| Formula | Case | Theory | Remark | ¹⁷O quadrupolar coupling constant C_Q [MHz] |
|---|---|---|---|---|
| low-density amorphous InGaZnO<sub>4</sub> (4.75 g/cm³) | O atom (bonded to 1 In, 1 Ga and 1 Zn; 2.27 Å from the defect) at an O vacancy holding one H (charge -1; as H on metal; the missing O was bonded to 1 In, 1 Ga and 2 Zn; nearest metals Zn at 1.7 Å, Ga at 2.0 Å, Zn at 2.3 Å, In at 2.5 Å and Zn at 3.2 Å) | LAK on r2SCAN geometries | such values missed their lab check; a learned potential made the glass; it may ionize in a larger cell; metals trap two of the electrons, and in HSE06 such forms are almost never as stable as charge +1 | 4.65 |